- erbium copper sulfide (ErCuS2) in No. 156: rev-vdW-DF2 formation energy from the elements -1.46 eV per atom
- strontium chromium oxide (SrCrO2) in No. 123: r2SCAN+U formation energy from the elements -2.53 eV per atom
- Sr2ScPaO6 in P21/c: r2SCAN meta-GGA formation energy from the elements -3.65 eV per atom
- half-Heusler YNiBi in F-43m: GGA-PBE formation energy from the elements -0.69 eV per atom
- Sc2Fe2SiP in Pmc21: r2SCAN meta-GGA formation energy from the elements -0.85 eV per atom
- thallium copper manganese chloride (Tl2CuMnCl6) in No. 55: r2SCAN+rVV10 formation energy from the elements -1.26 eV per atom
- silver barium indium telluride (AgBa2InTe4) in No. 121: r2SCAN meta-GGA formation energy from the elements -1.19 eV per atom
- rubidium cobalt selenide (Rb2Co3Se4) in No. 72: r2SCAN+rVV10 formation energy from the elements -0.72 eV per atom